- bare monoclinic HfO2(001), surface Hf atom (bonded to 5 O, and to O of the adsorbate; 0.9 Å below the adsorbate-free surface's top heavy atom; one of 2 alike) beside reacted H2O (split into OH (on Hf) and H (on O)), coverage 0.95 per nm²: HSE06 ΔSCF on r²SCAN+rVV10 geometries (remark: its lab check passed, but had no case like this; the surface is metastable, as it has a lower form; other products may be lower; less sure for a transition metal in a compound) ΔE_B(Hf 4f7/2) relative to the substrate line -0.09 eV
- surface of dried amorphous SiO2, with exposed Si atoms under strain and 1.4 free OH per square nanometre, Hf atom (bonded to 4 F, and to 3 O of the surface) of intact adsorbed HfF4, coverage 0.69 per nm²: PBEsol ΔSCF on r²SCAN+rVV10 geometries (remark: not checked against measurements; one small patch, and a learned potential made the glass; the surface is metastable, as it has a lower form; partly dissociated, with a bond stretched by over 18%; at best metastable, as a reacted form is lower; less sure for a transition metal in a compound) ΔBE(Hf 4f7/2) vs. gas-phase HfF4 (reference Hf bonded to 4 F) -1.51 eV